First-principles data

MoSSe (Pnma) was studied in PBEsol, where its mean atomic volume equals 16.9 A^3/atom. MnOsSi₄ (P4/mmm) was studied in PBEsol+DMFT, where its largest long-lived d-shell local moment in the paramagnetic state equals 0.303 μ_B, its maximum short-time (τ = 0) d-shell moment equals 1.790 μ_B and its effective mass enhancement equals 1.255. BiSb₃Sc₄Se₄ (I4mm) was studied in HSE06, where its mean atomic volume equals 24.3 A^3/atom. Within r²SCAN, Al₂BGaP₄ (R3m) (+1.2% isotropic strain within the (0001) plane) (remark: without LO-TO splitting) is found to have a highest optical phonon frequency at Γ of 725 cm⁻¹. CaRh₃Sc₂ (P4/mmm) was studied in vdW-DF, where its DOS within ~0.2 eV of E_F equals 0.401 states/eV per atom. AgCdCuPbSe₄ (I-4) was studied in PET-OMat-S (machine-learned potential) (remark: without LO-TO splitting), where its highest optical phonon frequency at Γ equals 182 cm⁻¹. Within PBEsol, RbSTeY (R3m) is found to have a lowest ω_opt(Γ) (< 0 if imaginary) of 69.51 cm⁻¹, an orientationally averaged electronic relative permittivity ε_r,∞ of 6.260, an isotropically averaged refractive index n(λ → ∞) of 2.502 and a Δn (n_e − n_o) of -0.440. C₂CaCu₂ (Fddd) was studied in HSE06, where its calculated band gap equals 0.00 eV. Within PBEsol+DMFT, Au₂Ti (I4/mmm) (+2.4% isotropic strain within the (100) plane) is found to have a largest long-lived d-shell local moment in the paramagnetic state of 0.441 μ_B, a maximum short-time (τ = 0) d-shell moment of 1.690 μ_B and an effective mass enhancement of 1.510. Within PBEsol+U, CdZn4O2Te3 (R3m) is found to have a DOS within ~0.2 eV of E_F of 0.118 states/eV per atom. VFe2Ga (Fm-3m) was studied in MACE-MPA-0 (machine-learned potential), where its formation enthalpy equals -0.27 eV/atom. MoSi₂Ta₅ (P-4m2) was studied in r2SCAN+SOC, where its formation enthalpy equals -0.34 eV/atom. Within r²SCAN, Al₂CuISe₃ (Cm) is found to have a formation enthalpy of -0.83 eV/atom. BaBi₂Ca₂ (P-3m1) was studied in PBEsol, where its B_0 equals 29 GPa. MgLu2GeO6 (R3) was studied in PBEsol, where its formation enthalpy equals -2.87 eV/atom. AgAlF₆Tl₂ (Fm-3m) was studied in r²SCAN, where its calculated lowest direct band-gap energy E_dir equals 3.515 eV.